Calculated properties

non-crystalline HfO₂ carrying 6.7 OH per nm² of surface, surface Hf atom (bonded to 7 O, and to F of the adsorbate; 4.4 Å below the adsorbate-free surface's top heavy atom; one of 2 alike) beside reacted XeF2 (split into Xe (with no bond to the surface) and 2 × F (on Hf)), coverage 0.84 per nm² / HSE06 ΔSCF on r²SCAN+rVV10 geometries (remark: its lab check passed, but had no case like this; one small patch, and a learned potential made the glass; its calibration, in a metal, may not carry over; other products may be lower; less sure for a transition metal in a compound) / Hf 4f7/2 binding energy (referenced to the vacuum level of the adsorbate-free surface, calibrated to one measured line): 20.61 eV